When a substitutional zinc impurity at the carbon site (Zn_C) in 4H-SiC (space group P6_3mc, #186) (4H polytype, C(h) site, q = -1, 1 unpaired electron, no phonon-carrier scattering, defect concentration 1×10²⁰ cm⁻³, directionally averaged) is calculated with PBEsol (partly with r²SCAN force constants) + T-matrix and Boltzmann transport (remark: the same calculation in r2SCAN missed its lab check on dopants that give free carriers; leaves out scattering by the defect's spin or reorientation; rough, as its electronic state depends on the k-points; sensitive to a small gap between the defect's levels), the lattice thermal conductivity at 300 K (with only the defect's mass change) is 206 W/(m K).

We ran HSE06 on r²SCAN geometries on β-Ga2O3 (C2/m) with substitutional In_Ga at a concentration of 3.2×10²¹ cm⁻³ (8.33% of Ga sites) (dopants: neutral and periodic, site neighbors: 6 O, lattice: undoped r2SCAN, SOC: off) (remark: not checked against measurements) and found that its number of free carriers per dopant in the host's bands is 0.00, its calculated band gap of the undoped host is 4.151 eV and its calculated gap between the doped cell's filled and empty bands (at the sampled k-points) is 4.195 eV.

We ran HISS on interstitial O in non-crystalline In-Ga oxide of metal ratio In:Ga = 1:2 (at a site where it rests at charge 0 as a peroxide ion, with O bonded to Ga at 1.95 Å, In at 2.31 Å, In at 2.54 Å, and O bonded to In at 2.19 Å, In at 2.22 Å, In at 2.49 Å) (remark: a learned potential made the glass; not checked against measurements, and a related check on crystals missed; a single hole may be bound too weakly; one site in one model) and found that its effective correlation energy U is -0.20 eV.

We ran ωB97X-D3(BJ) on gaseous ZnMe(SiH3) (name: methyl(silyl)zinc) and found that its Zn-C distance is 1.951 Å, its Zn-Si distance is 2.364 Å and its C-Zn-Si angle is 180 degrees.